formula	space group	case	functional	remark	result
chalcopyrite CuGaTe2	I-42d	(110) surface, 6.5 Å film	PBE	-	mean distance to the closest neighbouring atom 2.567 angstrom; film thickness t from the outermost nuclear positions 4.863 angstrom; separation of the closest pair of atoms 2.532 angstrom
delta-Al3Ni2	P-3m1, no. 164	(0001)-oriented surface, 4.9 Å film	PBEsol	-	mean distance to the closest neighbouring atom 2.419 angstrom; film thickness t from the outermost nuclear positions 3.274 angstrom; separation of the closest pair of atoms 2.414 angstrom
low cristobalite (silica)	-	(001)-oriented surface, 7.0 Å film	PBEsol	-	mean distance to the closest neighbouring atom 1.585 angstrom; film thickness t from the outermost nuclear positions 6.107 angstrom; separation of the closest pair of atoms 1.524 angstrom
TiWAl4 intermetallic	Amm2, no. 38	(010)-oriented surface, 7.6 Å film	PBEsol	-	mean distance to the closest neighbouring atom 2.670 angstrom; film thickness t from the outermost nuclear positions 6.145 angstrom; separation of the closest pair of atoms 2.546 angstrom
AuCuSn8	C222	(100) surface, 13.3 Å film	PBE	-	mean distance to the closest neighbouring atom 2.744 angstrom; film thickness t from the outermost nuclear positions 12.24 angstrom; separation of the closest pair of atoms 2.659 angstrom
CaSn intermetallic	Cmcm, no. 63	(010)-oriented surface, 5.6 Å film	LDA	-	mean distance to the closest neighbouring atom 3.058 angstrom; film thickness t from the outermost nuclear positions 2.806 angstrom; separation of the closest pair of atoms 2.926 angstrom
beta-mercury sulfide	F-43m, no. 216	(110)-oriented surface, 10.4 Å film	PBEsol	-	mean distance to the closest neighbouring atom 2.499 angstrom; film thickness t from the outermost nuclear positions 8.651 angstrom; separation of the closest pair of atoms 2.468 angstrom
ordered Ga0.5Al0.5Sb	Cm, no. 8	(010)-oriented surface, 8.2 Å film	PBE	-	mean distance to the closest neighbouring atom 2.770 angstrom; film thickness t from the outermost nuclear positions 6.125 angstrom; separation of the closest pair of atoms 2.698 angstrom
PbSiGe2	R3m	(11-20) surface, 8.3 Å film	PBEsol	-	mean distance to the closest neighbouring atom 2.489 angstrom; film thickness t from the outermost nuclear positions 7.570 angstrom; separation of the closest pair of atoms 2.406 angstrom
Zr3Ga2	P4/mbm	(100) surface, 7.3 Å film	PBEsol	-	mean distance to the closest neighbouring atom 2.704 angstrom; film thickness t from the outermost nuclear positions 5.765 angstrom; separation of the closest pair of atoms 2.590 angstrom
calcium magnesium antimonide (CaMg2Sb2)	P-3m1, no. 164	(0001)-oriented surface, 22.7 Å film	PBE	-	mean distance to the closest neighbouring atom 2.924 angstrom; film thickness t from the outermost nuclear positions 20.27 angstrom; separation of the closest pair of atoms 2.772 angstrom
NbSiAs	P4/nmm, no. 129	(100)-oriented surface, 7.0 Å film	PBEsol	-	mean distance to the closest neighbouring atom 2.557 angstrom; film thickness t from the outermost nuclear positions 5.200 angstrom; separation of the closest pair of atoms 2.433 angstrom
Fe2CoPd	P4/mmm	(110) surface, 5.8 Å film	PBE	-	mean distance to the closest neighbouring atom 2.472 angstrom; film thickness t from the outermost nuclear positions 3.952 angstrom; separation of the closest pair of atoms 2.383 angstrom
Ni3Ga4 intermetallic	C2/m, no. 12	(110)-oriented surface, 10.9 Å film	PBE	-	mean distance to the closest neighbouring atom 2.415 angstrom; film thickness t from the outermost nuclear positions 8.795 angstrom; separation of the closest pair of atoms 2.380 angstrom
yellow thallium iodide	-	isolated sheet, 2 layers	r²SCAN+rVV10	-	mean distance to the closest neighbouring atom 3.293 angstrom; thickness excluding van der Waals radii 10.08 angstrom; mean interlayer spacing ⟨d⟩ 6.438 angstrom
Sn3Ge2Pb	Imm2	(010) surface, 13.4 Å film	PBEsol	-	mean distance to the closest neighbouring atom 2.715 angstrom; film thickness t from the outermost nuclear positions 12.16 angstrom; separation of the closest pair of atoms 2.663 angstrom
O3-LiMoO2	-	(11-20)-oriented surface, 6.9 Å film	PBEsol	-	mean distance to the closest neighbouring atom 2.011 angstrom; film thickness t from the outermost nuclear positions 5.644 angstrom; separation of the closest pair of atoms 1.963 angstrom
ordered Cd0.5Zn0.5Te	R3m, no. 160	(11-20)-oriented surface, 9.0 Å film	PBE	-	mean distance to the closest neighbouring atom 2.690 angstrom; film thickness t from the outermost nuclear positions 7.566 angstrom; separation of the closest pair of atoms 2.628 angstrom
Zn4S3Te	P3m1	(11-20) surface, 7.8 Å film	PBEsol	-	mean distance to the closest neighbouring atom 2.308 angstrom; film thickness t from the outermost nuclear positions 7.048 angstrom; separation of the closest pair of atoms 2.242 angstrom
CrMoCN	P3m1, no. 156	(11-20)-oriented surface, 7.0 Å film	PBE	doubtful	mean distance to the closest neighbouring atom 1.959 angstrom; film thickness t from the outermost nuclear positions 5.555 angstrom; separation of the closest pair of atoms 1.872 angstrom
AuAgIn intermetallic	F-43m, no. 216	(110)-oriented surface, 6.8 Å film	PBEsol	-	mean distance to the closest neighbouring atom 2.716 angstrom; film thickness t from the outermost nuclear positions 4.582 angstrom; separation of the closest pair of atoms 2.701 angstrom
ordered Hf0.5Zr0.5N	P-6m2, no. 187	(11-20)-oriented surface, 9.4 Å film	PBEsol	-	mean distance to the closest neighbouring atom 2.169 angstrom; film thickness t from the outermost nuclear positions 7.857 angstrom; separation of the closest pair of atoms 2.067 angstrom
ordered Ta0.5Nb0.5N	P-6m2, no. 187	(11-20)-oriented surface, 4.4 Å film	PBEsol	-	mean distance to the closest neighbouring atom 2.023 angstrom; film thickness t from the outermost nuclear positions 2.900 angstrom; separation of the closest pair of atoms 1.982 angstrom
demicheleite-(I) (bismuth sulfoiodide)	Pnma, no. 62	(010)-oriented surface, 6.3 Å film	r2SCAN	-	mean distance to the closest neighbouring atom 2.703 angstrom; film thickness t from the outermost nuclear positions 4.263 angstrom; separation of the closest pair of atoms 2.395 angstrom